DFT results

We ran DFT-PBE on wurtzite AlSb in P63mc ((10-10) in-plane biaxial strain of +2%, no out-of-plane cell relaxation) (remark: doubtful) and found that its direction-averaged optical dielectric constant is 12.31. Experiment gives unstrained AlSb (cubic, F-43m) an electronic permittivity of 9.88. We ran PBE+D3(BJ) on wurtzite InP in P63mc (remark: doubtful) and found that its direction-averaged optical dielectric constant is 11.40. When InP (zincblende, F-43m) is measured, the electronic permittivity is 9.61 (from oscillator fit, infrared reflectance).